We ran DFT-LDA on CaF2 (Fm-3m) (remark: doubtful: it includes the strain energy of another functional's geometry) and found that its enthalpy of formation is -4.2 eV atom⁻¹. In the lab, it shows a formation enthalpy of -1228 kJ/mol, or -4.2425 eV/atom (298 K).
We ran r2SCAN meta-GGA on palladium tin phosphide (Pd6Sn2P) (P31m, #157) and found that its lattice constant a is 6.969 Å and its c is 3.443 Å.
We ran r2SCAN+SOC on an Ag dopant on an Ir site (Ag_Ir) (next to 1 Au and 6 La) in La6Ir2CoAu intermetallic (R3, #146) (on 1 of 6 sublattice sites) and found that its DOS within ~0.4 eV of EF is 0.854 states/eV per atom.
We ran r2SCAN meta-GGA on a Fe dopant on a Ni site (Fe_Ni) (site 2 of 4) in Pd3Ni7 intermetallic (P-6m2, #187) (x_Fe = 14.3%) and found that its lattice constant a is 2.596 Å, its c is 20.94 Å, its average bond length at the dopant site (12 nearest neighbors) is 2.546 Å and its relative change in volume per atom is 0.627 %.
We ran r2SCAN+D3(BJ) on a 2D form of AsSe2 (C2/m, #12) (2 monolayers) and found that its E_vac − E_CBM is 4.2 eV.
When the (010) surface of SrZnO2 (Pnma) (5.0 Å film) is calculated with DFT (PBEsol), the E_vac − E_CBM is 2.9 eV.
When Cl2H12Sr7 (P-6, #174) is calculated with r2SCAN meta-GGA, the lattice constant a is 9.967 Å and the c is 3.934 Å.
We ran DFT (PBEsol) on the (100) face of strontium telluride (SrTe3) (P-421m, #113) (7.8 Å slab) and found that its surface energy is 0.1 J/m^2.
When the (101) face of CaAu4Ag2 intermetallic (I4/mmm, #139) (8.5 Å slab) is calculated with r2SCAN+SOC, the work function φ is 4.7 eV.
When a Gd dopant on an Y site (Gd_Y) (site 1 of 2) in yttrium silicide (YSi3) (I4/mmm, #139) (on 1 of 8 sublattice sites) is calculated with PET-OMat-S (machine-learned potential), the substitutional energy is -0.1 eV.
We ran DFT (PBEsol) on CdBeZnHgTe4 (I-4) and found that its crystallographic density Dx is 6.391 g/cc, its avg. NN distance rNN is 2.559 Å, its lattice constant a is 6.197 Å, its c is 12.15 Å, its Zn–neighbour distance averaged over the 4 closest atoms is 2.629 Å and its Be–neighbour distance averaged over the 4 closest atoms is 2.445 Å.
We ran r2SCAN meta-GGA on zirconium ruthenium nitride (Zr4RuN2) (Cmcm, #63) and found that its lattice constant a is 3.295 Å, its b-axis lattice constant is 11.17 Å and its c is 11.82 Å.